Calculations on the $\mathrm{O_{F}}$ defect (site 1 of 3) in monoclinic NiBF$_{5}$ in C2/c (substituted fraction x = 1/20) with BEEF-vdW (remark: not the ground state; doubtful: it includes the strain energy of another functional's geometry) yield a substitution energy of 2.53 eV.

Calculations on the neutral $\mathrm{In_{Sc}}$ defect (site 1 of 2) in hexagonal Sc$_{4}$InGeC$_{2}$ in P$\bar{6}$m2 (calculated in a cell of 32 atoms) with PBEsol yield a density of states within about 0.4 eV of the Fermi level of 0.432 states/eV per atom.

Calculations on monoclinic Bi$_{3}$InS$_{6}$ in Cm with DD-RSH-CAM yield a computed widest gap near the Fermi level of 1.502 eV and a computed gap between filled and empty levels of 1.502 eV.

Calculations on the (11$\bar{2}$0) face of trigonal Ta$_{2}$Nb$_{2}$CN$_{3}$ in P$\bar{3}$m1 (7.7 Å thick film) with r2SCAN+SOC yield a work function of 4.04 eV.